First-principles data

With DFT (r2SCAN), we obtain for Zn6HgSe3Te4 in R3m (on the lattice of Cd6HgSe3Te4) a mean distance to the nearest neighbour of 2.713 Å and a mean distance from the Zn site to its 4 nearest neighbours of 2.748 Å.
Calculations on Rb2CdF4 (rubidium cadmium fluoride) in I4/mmm with SevenNet-0 (machine-learned potential) yield a volume of 20.5 Å³ per atom.
With DFT-PBEsol, we obtain for vacancy-ordered double perovskite Cs2PtBr6 (remark: without LO-TO splitting) a highest zone-center phonon of 231 cm⁻¹.
Calculations on CuAgGa2Br8 (copper silver gallium bromide) in C2 with DFT (r2SCAN) (remark: without LO-TO splitting) yield a highest zone-center phonon of 276 cm⁻¹.
Calculations on CuNiGaAl intermetallic in P4mm with hybrid DFT (HSE06) yield a lowest optical phonon at the zone centre (negative if imaginary) of 127.4 cm⁻¹.
Calculations on CsRhSe2 in R-3m with vdW-DF3-opt2 yield a hole mass (harmonic mean over directions) of 0.873 m_e.
With DFT (r2SCAN), we obtain for A15 V3Ga in Pm-3n (-3% biaxial strain in the (001) plane) a density of states within about 0.2 eV of the Fermi level of 1.310 states/eV per atom, an energy relative to the unstrained cell of 14.07 meV/atom and a mean in-plane stress, positive in tension of -7.275 GPa.
With DFT-PBEsol, we obtain for Sr2Cu2Ag in Immm a volume of 23.1 Å³ per atom.